Simulation summary

PtLaSb (F-43m, #216) / PET-OMat-S (machine-learned potential) / formation energy from the elements -1.16 eV atom⁻¹
RuNb2Ti2 (R-3m, #166) / SCAN (remark: doubtful: it includes the strain energy of another functional's geometry) / formation energy from the elements -0.26 eV atom⁻¹
InGaB3Sb5 (Cm) / DFT-HSE06 (remark: doubtful: it includes the strain energy of another functional's geometry) / formation energy from the elements 0.27 eV atom⁻¹
NiCu2Y6Mg3 (Cmmm, #65) / MACE-MPA-0 (machine-learned potential) / formation energy from the elements -0.19 eV atom⁻¹
ZnCdSrSi2 (I-4m2, #119) / SevenNet-l3i5 (machine-learned potential) / formation energy from the elements -0.25 eV atom⁻¹
AlY3N (Pm-3m, #221) / DFT-r2SCAN / formation energy from the elements -1.08 eV atom⁻¹
In2Ga4N4SbAs (C2) / DFT-HSE06 / formation energy from the elements -0.05 eV atom⁻¹
Sb4S3SeTe2 (R3m, #160) / r2SCAN+rVV10 / formation energy from the elements -0.22 eV atom⁻¹
SnLiAs (R-3m, #166) / DFT (LDA) / formation energy from the elements -0.40 eV atom⁻¹
Bi3Y3La3TeSe2 (Cm, #8) / PET-MAD-S 1.6 (machine-learned potential) / formation energy from the elements -1.61 eV atom⁻¹
NiRhIrHf (Pmmm, #47) / DFT-HSE06 (remark: doubtful: it includes the strain energy of another functional's geometry) / formation energy from the elements -0.75 eV atom⁻¹
Ag2Au3 (C2/m, #12) / DFT-PBEsol / formation energy from the elements -0.05 eV atom⁻¹
ZnHg2PbTe4 (Pmm2, #25) / MACE-MPA-0 (machine-learned potential) / formation energy from the elements -0.25 eV atom⁻¹
PtSnS4 (Imma, #74) / PET-MAD-S 1.6 (machine-learned potential) / formation energy from the elements -0.51 eV atom⁻¹
TiNiGe (P-62m) / DFT-r2SCAN / formation energy from the elements -0.67 eV atom⁻¹
ScLuRb2S4 (P2/m, #10) / MACE-MPA-0 (machine-learned potential) / formation energy from the elements -1.78 eV atom⁻¹